First-principles data

crystal; system; functional; remark; ΔE_ads relative to the clean surface (positive = weaker adsorption) [eV]
N2 adsorbed on the Mo(110) surface precovered with 8.9 × 10^14 Cl atoms/cm²; supercell area of 1.12 nm²; optB88-vdW//rev-vdW-DF2; "the same calculation in rev-vdW-DF2 missed its lab check on clean surfaces; it binds differently on the clean surface"; 1.34